Simulation summary

| Formula | Case | Theory | Remark | C$_{11}$ [GPa] | C$_{12}$ [GPa] | C$_{13}$ [GPa] | C$_{33}$ [GPa] | C$_{44}$ [GPa] |
|---|---|---|---|---|---|---|---|---|
| wurtzite AlN with Ca on 8.33% of the cation sites and Hf on 8.33% of the cation sites | (0001) film at -3% biaxial strain, one quasi-random Al40Ca4Hf4N48 cell, single domain | DFT-LDA | not checked against measurements | 357 | 172 | 129 | 354 | 78 |